{"compound": "LaAgZn2", "space_group": "F-43m", "method": "MS-B86bl", "density of states within about 0.2 eV of the Fermi level [states/eV per atom]": 0.436, "mean Fermi velocity [10⁵ m/s]": 5.063}
{"compound": "KSrZr2O6", "space_group": "P4/mmm", "method": "DFT-PBEsol", "density of states within about 0.2 eV of the Fermi level [states/eV per atom]": 0.571}